{"compound": "AgAt", "space_group": "F-43m", "method": "DFT-r2SCAN", "calculated widest gap near the Fermi level [eV]": 0.917, "calculated gap between filled and empty levels [eV]": 0.917}
{"compound": "tungsten tetraboride", "space_group": "Immm", "method": "MACE-MPA-0 (machine-learned potential)", "shear modulus (Hill average) [GPa]": 193.1, "Young's modulus (Hill average) [GPa]": 465.3, "highest zone-centre vibration of the computed cell [cm⁻¹]": 819.1, "Poisson's ratio (Hill average)": 0.205, "longitudinal speed of sound in a polycrystal [km/s]": 7.721, "transverse speed of sound in a polycrystal [km/s]": 4.705}
{"compound": "(112̄0)-oriented Co3 Ni1 Ru2 surface", "space_group": "P3m1", "system": "slab thickness = 3.9 Å", "method": "DFT-r2SCAN", "remark": "doubtful", "work function [eV]": 4.38}
{"compound": "Mg15 Sb1", "space_group": "P6̄m2", "system": "neutral Mg vacancy (site 5 of 5), antimony-rich, 48 atoms/cell", "method": "DFT-PBEsol", "formation energy [eV]": 0.74}
{"compound": "(100)-oriented Fe4 Si2 Zr1 surface", "space_group": "P4₂/mnm", "system": "slab thickness = 6.8 Å", "method": "DFT-PBEsol", "work function [eV]": 4.74}
{"compound": "Co1 Ga1 Ni1 Ti1", "space_group": "F4̄3m", "system": "W atom occupying a Ti lattice site, substituted fraction x = 1/8", "method": "DFT-PBEsol", "substitution energy [eV]": 1.86}
{"compound": "Ag1 La3 S7 Sn1", "space_group": "P6₃", "system": "P atom occupying a S lattice site (site 2 of 3), substituted fraction x = 1/14", "method": "DFT (LDA)", "net spin moment of the cell [μB]": 0.997, "largest spin moment on one atom [μB]": 0.630}
{"compound": "Mo2 Nb1 Ta3", "space_group": "P4/mmm", "method": "r2SCAN+SOC", "density of states within about 0.4 eV of the Fermi level [states/eV per atom]": 0.960}
{"compound": "(111)-oriented Al1 W1 surface", "space_group": "Fd3̄m", "system": "slab thickness = 10.8 Å", "method": "DFT-r2SCAN", "density of states within about 0.2 eV of the Fermi level [states/eV per atom]": 0.462}
{"compound": "Al3 N2 P1", "space_group": "Cm", "system": "Ge atom occupying an Al lattice site (site 5 of 6), substituted fraction x = 1/36", "method": "MS1", "remark": "doubtful: it includes the strain energy of another functional's geometry", "substitution energy [eV]": 2.96}
{"compound": "H1 K1 Rb2 Te1", "space_group": "P4/mmm", "system": "As atom occupying a Te lattice site, substituted fraction x = 1/8", "method": "PET-OMat-S (machine-learned potential)", "substitution energy [eV]": 2.50}
{"compound": "delafossite ScCuO₂", "space_group": "R3̄m", "system": "Ta atom occupying a Sc lattice site, substituted fraction x = 1/7", "method": "MGGAC", "remark": "doubtful: the moment doesn't fit the electron count, so bands are partly filled on this k-mesh", "net spin moment of the cell [μB]": 0.978, "largest spin moment on one atom [μB]": 0.699}
{"compound": "Sc5CN4", "space_group": "I4/m", "system": "(001) surface, 6.7 Å film", "method": "DFT-r2SCAN", "surface energy [J/m2]": 1.39}
{"compound": "(100)-oriented Cd1 K2 S4 Sn1 surface", "space_group": "I4̄", "system": "slab thickness = 10.9 Å", "method": "HISS", "calculated band gap [eV]": 3.37, "expt.": "bulk Cd1 K2 S4 Sn1 (monoclinic): band gap = 2.2 eV"}
{"compound": "Se6 Ti1 V2", "space_group": "C2/m", "system": "2D sheet, 1L", "method": "rVV10", "formation energy [eV/atom]": -0.68}
{"compound": "Cd4 Mg1 S3 Se2", "space_group": "P1", "system": "neutral Mg on the Cd site (next to 3 S and 1 Se), 30-atom supercell, elemental reference states", "method": "AM05", "remark": "doubtful: it includes the strain energy of another functional's geometry", "formation energy [eV]": -1.45}
{"compound": "(112̄0)-oriented As1 K1 Li2 surface", "space_group": "R3̄m", "system": "slab thickness = 11.0 Å", "method": "DFT-PBEsol", "ionization potential [eV]": 3.71}
{"compound": "Ag1 Ga1 Sc1", "space_group": "P31m", "method": "DFT-r2SCAN", "lattice constant a [Å]": 7.455, "lattice constant c [Å]": 3.424}
{"compound": "C1 Hf4 N5 Ti2", "space_group": "P1", "method": "r2SCAN+SOC", "density of states within about 0.4 eV of the Fermi level [states/eV per atom]": 0.310}
{"compound": "Y2Sc2In3N7", "space_group": "R3m", "system": "neutral Sc-on-Y antisite (site 1 of 2), 42-atom cell", "method": "DFT-r2SCAN", "mean outward shift of the defect site's first shell of neighbours [Å]": -0.079, "largest shift of a host atom [Å]": 0.080}
{"compound": "Pd1 Rh1 Y1 Zn1", "space_group": "F4̄3m", "method": "DFT-PBEsol", "density of states within about 0.2 eV of the Fermi level [states/eV per atom]": 0.520, "mean Fermi velocity [10⁵ m/s]": 4.262}
{"compound": "Ag2 K2 Se4 Ti1", "space_group": "C222", "system": "neutral Ti vacancy, 36-atom supercell", "method": "DFT (LDA)", "remark": "doubtful: the moment doesn't fit the electron count, so bands are partly filled on this k-mesh", "calculated widest gap near the Fermi level [eV]": 1.129, "calculated gap between filled and empty levels [eV]": 0.000}
{"compound": "Ru5 Si4 Ta1", "system": "(101)-oriented film, around 9 Å in thickness, indices relative to the ordered structure's axes", "method": "DFT-PBEsol", "work function [eV]": 4.69}
{"compound": "Al1 N2 Sc1", "space_group": "P3m1", "method": "DFT-r2SCAN", "lattice constant a [Å]": 3.305, "lattice constant c [Å]": 10.47, "density [g/cm³]": 3.351, "mean distance to the nearest neighbour [Å]": 1.953, "shortest distance between two atoms [Å]": 1.876}